Computed values

| crystal | system | method | shortest bond from adsorbate C to surface Ru [Å] | C-C bond length within the adsorbate [Å] |
|---|---|---|---|---|
| tmm adsorbed on Ru(0001) | tmm: trimethylenemethane | rev-vdW-DF2 | 2.16 | 1.45 |